ωB97X-D3(BJ) run on gas-phase reaction of Ir(cod)Cp with HCOOH giving Ir(HCOO)(cod) and cyclopentadiene, cod: 1,5-cyclooctadiene finished: Ir-C distance (reacting bond in the first reactant) = 2.19 Å, Ir-C Mayer bond order (reacting bond in the first reactant) = 1.99, Hirshfeld charge on the Ir in the first reactant = 0.19 e, H-O distance (reacting bond in the second reactant) = 0.97 Å, H-O Mayer bond order (reacting bond in the second reactant) = 0.95
ωB97X-D3(BJ) run on gas-phase ligand exchange Ir(Me-amd)(CO)2 + Al(CH3)3 → Ir(CH3)(CO)2 + Al(Me-amd)(CH3)2, Me-amd: N,N'-dimethylacetamidinate finished: Ir-C distance (new bond in the first product) = 2.06 Å, Ir-C Mayer bond order (new bond in the first product) = 0.90, Hirshfeld charge on the Ir in the first product = 0.12 e, Al-N distance (new bond in the second product) = 1.94 Å, Al-N Mayer bond order (new bond in the second product) = 1.28, Hirshfeld charge on the Al in the second product = 0.49 e